With DFT (r2SCAN), we obtain for amorphous Al0.8La0.2O1.09N0.27 on GaN (remark: a learned potential made the glass) an insulator density of 3.785 g/cm³ and an insulator's optical permittivity of 3.326.
With DFT (r2SCAN), we obtain for the a-Al0.8Ca0.2O1.4/1L WSe2 heterojunction (remark: a learned potential made the glass; this method failed its lab check) an insulator density of 2.839 g/cm³ and an insulator's optical permittivity of 2.676.
Calculations on the a-Ti0.8Ta0.2O2.1/4H-SiC heterojunction with DFT (r2SCAN) (remark: a learned potential made the glass) yield an insulator density of 3.971 g/cm³ and an insulator's optical permittivity of 4.258.
Calculations on amorphous Sc0.9Ba0.1O1.45 on GaN with DFT (r2SCAN) (remark: a learned potential made the glass) yield an insulator density of 3.910 g/cm³ and an insulator's optical permittivity of 4.057.